Calculated properties

barium tin germanide Ba3Sn4Ge2 [P-3m1, no. 164]
functional: DFT (r2SCAN)
volume per atom: 33.3 Å³/atom

platinum gold molybdenum oxide PtAu2MoO6 [Pbca, no. 61]
functional: DFT (r2SCAN)
volume per atom: 13.1 Å³/atom

Mn-Fe-Al compound MnFe3Al [P21/c, no. 14]
functional: DFT (r2SCAN)
volume per atom: 12.6 Å³/atom

ZrTa2Ge3 [P21/c]
functional: DFT (r2SCAN)
volume per atom: 17.6 Å³/atom

lanthanum molybdenum nitride La2MoN3 [P21/m, no. 11]
functional: DFT (r2SCAN)
volume per atom: 14.9 Å³/atom

strontium aluminum iridium sulfide Sr2AlIrS5 [Pnma, no. 62]
functional: DFT (r2SCAN)
volume per atom: 21.9 Å³/atom

Pt3CaP2F2 [C2/m, no. 12]
functional: DFT (r2SCAN)
volume per atom: 16.1 Å³/atom

AuScO [Pbam]
functional: DFT (r2SCAN)
volume per atom: 15.0 Å³/atom